According to PBEsol, orthorhombic AlCaSiZn₂(010) surface (space group Imm2) (film thickness 12.3 Å) has a surface formation energy of 1.09 J m-2. At the PBEsol level, monoclinic IrNiO₄(001) surface (space group P2/c) (film thickness 5.0 Å) (remark: doubtful) shows a surface formation energy of 1.16 J m-2. According to PBEsol, orthorhombic Mg₂PdY(001) surface (space group Cmcm) (film thickness 4.1 Å) has a surface formation energy of 1.08 J m-2. According to r2SCAN+SOC, the (100) surface of AuTlS2 (space group P4/mbm) (14.8 Å film) has a surface formation energy of 0.17 J m-2. According to PET-OMAD-S (machine-learned potential), orthorhombic Au₄Si(001) surface (space group C222₁) (film thickness 7.8 Å) has a surface formation energy of 0.83 J m-2. According to r2SCAN, monoclinic BiLaO₂Se(010) surface (space group P2₁/m) (film thickness 8.1 Å) has a surface formation energy of 0.59 J m-2. At the PBEsol level, monoclinic CdMg₂O₄Zn(010) surface (space group Cm) (film thickness 8.3 Å) shows a surface formation energy of 1.11 J m-2. At the LDA (VWN) level, orthorhombic SSe₂Y₂(010) surface (space group Immm) (film thickness 8.4 Å) (remark: doubtful: it includes the strain energy of another functional's geometry) shows a surface formation energy of 0.56 J m-2. At the LDA level, orthorhombic In₂MgRh₃(010) surface (space group Cmmm) (film thickness 6.7 Å) (remark: doubtful: it includes the strain energy of another functional's geometry) shows a surface formation energy of 1.81 J m-2. According to PET-MAD-S 1.6 (machine-learned potential), monoclinic Mo₆TaTi₂(010) surface (space group C2/m) (film thickness 19.8 Å) has a surface formation energy of 2.98 J m-2. According to MS1, the (110) surface of Ta6Ru5Rh (space group C2/m) (8.1 Å film) (remark: doubtful: it includes the strain energy of another functional's geometry) has a surface formation energy of 3.21 J m-2. According to PBEsol, trigonal Al₂BGaP₄(112̄0) surface (space group P3m1) (film thickness 7.4 Å) has a surface formation energy of 0.62 J m-2. At the r2SCAN level, orthorhombic Co₄Ni(010) surface (space group Immm) (film thickness 5.2 Å) (remark: doubtful: it includes the strain energy of another functional's geometry) shows a surface formation energy of 2.49 J m-2. According to PBEsol, orthorhombic AlCaGa₂(001) surface (space group Pnma) (film thickness 5.6 Å) has a surface formation energy of 0.94 J m-2. According to HSE06, the (110) surface of YScIrNi (space group F-43m) (9.2 Å film) (remark: doubtful: it includes the strain energy of another functional's geometry) has a surface formation energy of 1.30 J m-2. According to PBEsol, monoclinic Pb₅S₆Sn(110) surface (space group P2/m) (film thickness 7.2 Å) has a surface formation energy of 0.38 J m-2. According to MACE-MPA-0 (machine-learned potential), the (11-20) surface of Ge2SeTe (space group R3m) (4.1 Å film) has a surface formation energy of 0.15 J m-2. According to PBEsol+SOC, the (0001) surface of TaNb2Co9 (space group R-3m) (6.2 Å film) has a surface formation energy of 2.92 J m-2. At the HSE06 level, orthorhombic GaNbO₄(010) surface (space group Pnc2) (film thickness 9.3 Å) shows a surface formation energy of 1.32 J m-2. At the HSEsol+SOC level, the (100) surface of PbO2 (space group Pnma) (12.2 Å film) (remark: doubtful: it includes the strain energy of another functional's geometry) shows a surface formation energy of 0.64 J m-2. At the PBEsol level, tetragonal Co₃Fe₅NiPd(110) surface (space group P4mm) (film thickness 7.6 Å) (remark: doubtful) shows a surface formation energy of 2.51 J m-2. According to LDA, rhombohedral Ni₃Sn₂(101̄1) surface (space group R3̄m) (film thickness 13.2 Å) (remark: doubtful: it includes the strain energy of another functional's geometry) has a surface formation energy of 1.40 J m-2. At the r2SCAN+rVV10 level, orthorhombic Ni₂Si₂Y₃(100) surface (space group Immm) (film thickness 8.0 Å) shows a surface formation energy of 1.77 J m-2. According to r2SCAN, trigonal Al₂Ga₃Y(112̄0) surface (space group P3̄m1) (film thickness 4.5 Å) has a surface formation energy of 0.95 J m-2.